DFT-HSE06 gives Zn2Ge3 (C2/m) a ΔEf of 0.28 eV/atom.

DFT-PBEsol gives InAgIrMg (P-42m, tetragonal) a ΔEf of -0.20 eV/atom.

DFT-r2SCAN gives ScAgTeS (I2₁2₁2₁, orthorhombic) a ΔEf of -1.03 eV/atom.

DFT-HSE06 predicts that ordered AgInS₁.₅Te₀.₅ (C2, monoclinic) has a ΔEf of -0.50 eV/atom.